A surface Zn atom (bonded to 4 O, and to O of the adsorbate; 1.1 Å below the adsorbate-free surface's top heavy atom; one of 2 alike) beside the adsorbed product of the step OH* + MeOH → OMe* + H2O on hydroxylated (0001) surface of wurtzite ZnO with 5.6 bridging OH groups per nm² (coverage 0.92 per nm²) was studied in PBEsol ΔSCF on r2SCAN+rVV10 geometries (remark: the slab has an unscreened polarization field; the slab's own field lowers the top's lines by roughly 0.2 eV against the substrate's; the product may have lower forms), where its ΔBE(Zn 2p3/2) vs. the substrate peak equals 0.31 eV.